formula; case; theory; remark; change in oxygen K-edge X-ray absorption onset energy from that of the same atom without the defect [eV]; O K-edge absorption centroid shift relative to the same atom without the defect [eV]
amorphous InGaZnO4; "O atom (of a hydroxyl; neighbours Ga at 1.91 Å (which has 5 O), In at 2.27 Å (6 O), In at 2.57 Å (6 O); H at 0.982 Å; 0.98 Å from the defect) at interstitial H (charge +1; as a hydroxyl; nearest metals Ga at 2.4 Å, In at 2.5 Å, In at 2.7 Å, In at 2.9 Å and In at 3.0 Å)"; r2SCAN with half a core hole; "such values missed their lab check; a learned potential made the glass"; 2.01; 1.54